| Compound | Symmetry | System | Functional | Remark | E_vac − E_VBM [eV] |
|---|---|---|---|---|---|
| ScAlN2 | Pmc21 | (110) surface, ending in ScAlN2 over ScAlN2, from the bulk band edges | r2SCAN | - | 4.55 |
| stannite-type AZTS(101) slab | - | terminated by a half layer of Zn over S, from the bulk band edges | r2SCAN | - | 5.71 |
| cubic silver metaniobate(210) slab | - | terminated by a half layer of AgO over NbO2, from the bulk band edges | HSE06 | - | 6.92 |
| PrTeCl(001) slab | P4/nmm | terminated by Te over Pr, from the bulk band edges | r²SCAN+rVV10 | 4f levels left out | 5.85 |
| C20H24N2O14Rb2(1-11) slab | P-1 | terminated by H (out of HO2) over a half layer of H, HO, HO, 2 O (out of HO2) and H, from the bulk band edges | HSE06 | - | 5.99 |
| CaSeO4 | Cmce | (100) surface, ending in O over CaSeO2, from the bulk band edges | r2SCAN | - | 8.20 |
| ZnMn2F6(110) slab | P42/mnm | terminated by 3 F over Zn2Mn4F6, from the bulk band edges | r²SCAN+U | - | 7.11 |
| La4Cu6MnS10(001) slab | P-1 | terminated by a half layer of S over Cu, from the bulk band edges | HSE06 | - | 5.68 |